| Crystal | Case | Theory | Isotope shift of the harmonic wavenumber (¹⁵N in place of ¹⁴N at the defect's N) [cm-1] | Isotope shift of the harmonic wavenumber (¹³C in place of ¹²C at the defect's C) [cm-1] | Isotope shift of the harmonic wavenumber (³⁰Si in place of ²⁸Si at a Si 1.71 Å from the defect's N) [cm-1] |
|---|---|---|---|---|---|
| Si-I | C interstitial complexed with the N interstitial (C(i)–N(i)), charge -1, Cs symmetry, local vibrational mode: the 2nd highest of 6 | r²SCAN | -26.0 | -4.7 | -2.9 |